{"formula": "orthorhombic GeI4Li2", "sg": "Pnma", "xc": "HSE06", "calculated direct gap E_g^dir [eV]": 2.48, "calculated band gap with SOC [eV]": 2.37}
{"formula": "hexagonal ReSiZr", "sg": "P-62m", "xc": "PBE", "calculated E_gap [eV]": 0.00}
{"formula": "orthorhombic AgAsCaO4", "sg": "Cmcm", "xc": "r2SCAN", "magnetic moment [μB per atom]": 0.00}
{"formula": "tetragonal BeSb2Si", "sg": "P-4m2", "xc": "r2SCAN", "calculated E_gap [eV]": 0.07}
{"formula": "quartz-type AsBO4", "xc": "r2SCAN", "static dielectric constant ε_0": 6.6}
{"formula": "LaSBr", "sg": "P21/c", "xc": "r2SCAN", "remark": "without LO-TO splitting", "maximum zone-center phonon frequency (no LO-TO splitting) [cm^-1]": 304}
{"formula": "orthorhombic Ag3LiO2", "sg": "Ibam", "xc": "DD-r2SCANH with spin-orbit coupling", "DD-r²SCANH E_g(min. direct) − E_g(fundamental) [eV]": 0.00}
{"formula": "monoclinic BiKO2", "sg": "Cm", "xc": "r2SCAN", "enthalpy of formation [eV/atom]": -1.38}
{"formula": "tetragonal BaRhSbSn2", "sg": "I4mm", "xc": "PBEsol", "calculated E_gap [eV]": 0.00}
{"formula": "trigonal GeMo2Te5", "sg": "P3m1", "xc": "HSE06 with spin-orbit coupling", "spin–orbit lowering of the HSE06 gap E_g [eV]": 0.35}
{"formula": "monoclinic HKS", "sg": "P2_1/m", "xc": "rev-vdW-DF2", "calculated E_gap [eV]": 3.23}
{"formula": "tetragonal AsGaHf2Te2", "sg": "P-4m2", "xc": "r2SCAN+rVV10", "magnetic moment [μB per atom]": 0.00}
{"formula": "hexagonal BCaPt2", "sg": "P6_222", "xc": "r2SCAN, for the best-conducting or the mean polarisation", "lowest plasmon energy for the most conductive or the average polarisation [eV]": 11.13}
{"formula": "K2OSeCl4", "sg": "P4mm", "xc": "r2SCAN", "magnetic moment [μB per atom]": 0.00}
{"formula": "tetragonal Bi4I2Ru", "sg": "I4/m", "xc": "r2SCAN+rVV10", "remark": "or more", "hole effective mass in the heaviest direction [mₑ]": 50}
{"formula": "orthorhombic N3NaTeZn", "sg": "Aem2", "xc": "r2SCAN", "mass per unit volume [g/cm^3]": 4.47, "cohesive energy of the solid [eV/atom]": 2.68}
{"formula": "Cr2Fe3B4", "sg": "Immm", "xc": "r2SCAN", "mass per unit volume [g/cm^3]": 6.53, "ΔE vs. competing phases [meV per atom]": 79, "cohesive energy of the solid [eV/atom]": 5.33, "D(E_F) [per eV per atom]": 0.33}
{"formula": "trigonal As2BaCdMg", "sg": "P3m1", "xc": "HSE06", "calculated E_gap [eV]": 1.26}
{"formula": "tetragonal CNPa2", "sg": "P4/mmm", "xc": "PBEsol", "electron-phonon resistivity at 300 K [μΩ-cm]": 10.6}
{"formula": "orthorhombic CaN2Sr3Tl2", "sg": "Amm2", "xc": "r2SCAN, for the best-conducting or the mean polarisation", "lowest plasmon energy for the most conductive or the average polarisation [eV]": 9.50}
{"formula": "tetragonal CaH4Os", "sg": "P4/mmm", "case": "element: H", "xc": "PET-OMat, harmonic, on a structure that the potential relaxed and DFT didn't", "MLIP-predicted lowest ω_opt(Γ) (< 0 if imaginary) [cm^-1]": -652, "ω_max(Γ) (MLIP, no LO-TO splitting) [cm^-1]": 2161, "lowest vibrational wavenumber among modes that double the unit cell (machine-learned force field, negative when imaginary) [cm^-1]": -659, "wavenumber of the largest imaginary mode from a machine-learned force field (written as negative, 0 if absent) [cm^-1]": -659, "maximum phonon frequency (machine-learning potential) [cm^-1]": 2505}
{"formula": "cubic As3Ir", "sg": "Im-3", "xc": "r2SCAN", "mass per unit volume [g/cm^3]": 8.97, "ΔE vs. competing phases [meV per atom]": -79, "cohesive energy of the solid [eV/atom]": 4.43, "measured": "density = 9.12 g/cm³ (skutterudite)"}
{"formula": "monoclinic NOP", "sg": "Cc", "case": "wavelength: 532", "xc": "at 532 nm, r2SCAN carried to HSE06's gap by Miller's rule", "highest phase-matchable effective SHG coefficient at 532 nm [pm/V]": 1.74, "d_eff²/n³ for phase-matched SHG at 532 nm [pm²/V²]": 0.58, "Kurtz–Perry effective NLO coefficient d_KP at a fundamental wavelength of 532 nm [pm/V]": 2.21, "co-polarized second-harmonic d coefficient at 532 nm along the optimal direction [pm/V]": 3.77}
{"formula": "tetragonal Cu2KS2", "sg": "I4/mmm", "xc": "PBEsol", "mass per unit volume [g/cm^3]": 4.14, "D(E_F) [per eV per atom]": 0.57}
{"formula": "tetragonal AlBeRe3Si4", "sg": "P4/nmm", "xc": "r2SCAN", "volume [Å³ per atom]": 12.7}
{"formula": "orthorhombic Cl2NbO", "sg": "Fddd", "xc": "r2SCAN+rVV10", "calculated E_gap [eV]": 1.08}
{"formula": "CsNbWO6", "sg": "Cc", "xc": "r2SCAN, for one domain at 0 K", "unsigned longitudinal piezoelectric modulus d in the c direction [pC/N]": 24.2}
{"formula": "orthorhombic ClGaSe", "sg": "Pnnm", "xc": "DD-RSH-CAM with spin-orbit coupling", "calculated energy by which the lowest direct gap exceeds the band gap with the DD-RSH-CAM functional [eV]": 0.00}
{"formula": "trigonal HgO3Sb", "sg": "P-31m", "xc": "r2SCAN", "enthalpy of formation [eV/atom]": -1.18}
{"formula": "Sr2Ni5Si3", "sg": "P-3m1", "xc": "r2SCAN+rVV10", "mass per unit volume [g/cm^3]": 5.54, "ΔE vs. competing phases [meV per atom]": 24, "cohesive energy of the solid [eV/atom]": 4.81, "D(E_F) [per eV per atom]": 0.50}
{"formula": "orthorhombic MgO4Pu", "sg": "Cmmm", "xc": "r2SCAN", "magnetic moment [μB per atom]": 0.00}
{"formula": "CaHI", "sg": "P4/nmm", "xc": "r2SCAN+rVV10", "effective electron mass m_n* in the direction of lowest mass [mₑ]": 0.45, "electron effective mass in the heaviest direction [mₑ]": 0.58, "DOS effective mass of electrons m_de [mₑ]": 0.84, "splitting between the lowest and next conduction bands at the conduction band minimum [eV]": 0.00, "minimum energy separation to the next conduction band for states near the CBM [eV]": 0.00, "lowest hole effective mass in any crystal direction [mₑ]": 0.32}